Simulation summary

1. rhombohedral Pt2Y3 [R-3]: r²SCAN+rVV10 (remark: the magnetic order is undecided) largest atomic moment 0.02 μB, magnetisation 0.03 T, size of the spin polarisation at Fermi level 5 %